First-principles data

formula; space group; theory; calculated band gap [eV]
AlGeTe; R-3m; an optimally tuned hybrid with spin-orbit coupling; 1.26